DFT results

GGA-PBE run on orthorhombic Cr3C2 (Cmcm) finished: formation energy = -0.09 eV per atom; vs experiment: Cr3C2 (orthorhombic, Pnma): formation enthalpy -87.8 kJ/mol (298 K)
GGA-PBE run on kuramite Cu3SnS4 finished: volume = 19.8 Å³ per atom
G0W0 from r²SCAN, before the exciton run on K2CaP4O12 (I-4) finished: theoretical band gap by G0W0, before the exciton = 9.51 eV
r²SCAN run on orthorhombic SrIBr (Pnma) finished: density = 4.81 g/cm³, energy above competing phases = -8 meV/atom, cohesive energy = 3.66 eV/atom